Simulation summary

With HSE06, we obtain for a Ga dangling bond with As, As, O back bonds plus an extra S, near the interface of Al2O3 and cation-terminated In0.5Ga0.5As(001) (0.4 Å into the In0.5Ga0.5As from interface 1, the upper cation-terminated (001) face of In0.5Ga0.5As against Al2O3) (remark: one site in one model; one charge is only metastable; a lower structure may be missing; the passivant also bonds to other atoms; this method missed its lab check) a thermodynamic charge-state transition energy (+1/0) from the valence band top of In0.5Ga0.5As of 0.89 eV and a thermodynamic charge-state transition energy (0/-1) from the valence band top of In0.5Ga0.5As of -0.15 eV.